r2SCAN gives an O vacancy with added 2 F near the interface of amorphous SiO2 on amorphous InGaZnO4 (5.6 Å into the amorphous SiO2 from interface 1) (remark: one site in one model; not checked against measurements) an energy gained by binding 2 separate interstitial F atoms from 3.8 Å into a-SiO2 (positive if bound), EF at the middle of the a-InGaZnO4 band gap of 2.50 eV and an interstitial-F binding energy (positive if bound) relative to 2 separate F_i 3.8 Å into amorphous SiO2, Fermi energy at the a-InGaZnO4 CBM of 2.50 eV.